First-principles data

PuIn3 [Pm-3m] was studied in r²SCAN, where its mean atomic volume equals 25.1 Å³/atom.

C12H22Br2MgN10O6 [No. 2] was studied in r²SCAN+rVV10 shifted to the HSE06 gap, where its E_onset (direct absorption, α = 1/μm) equals 3.88 eV, its calculated absorption onset relative to the band gap equals 0.02 eV, its E_onset (direct absorption, α = 10/μm) equals 4.14 eV, its absorption coefficient at 589 nm from direct transitions equals 0.00 per μm and its ideal solar cell efficiency η (thickness L = 0.5 μm, direct absorption) equals 0.1 %.

Within r²SCAN, francium rubidium tin oxide (FrRbSnO3) [No. 15] is found to have an oxygen 2p occupation number per atom of 5.1 and an occupied O 2p band center relative to the valence band maximum of -1.57 eV.

Within r²SCAN, intermetallic Pd4Au4In [No. 139] is found to have a C11 of 201 GPa, a C12 of 124 GPa, a C13 of 152 GPa, a C33 of 189 GPa, a C44 of 59.7 GPa and a C66 of 31.2 GPa.